Computed values

| compound | space group | theory | result |
|---|---|---|---|
| K₃(CO₃)F | R-3c, no. 167 | r2SCAN | phonon cutoff frequency 1459 cm⁻¹; highest LO phonon frequency at Γ 1459 cm⁻¹; ⟨ωph⟩ 368 cm⁻¹; Debye temperature from the mean phonon frequency 707 K; widest phononic band gap 375 cm⁻¹; ZPE 68.5 meV per atom |
| Co₃NiSi₈ | Pm-3m, no. 221 | r2SCAN | average linear thermal expansion coefficient at 1000 K 9.7 10⁻⁶/K; average linear thermal expansion coefficient at 1300 K 9.8 10⁻⁶/K |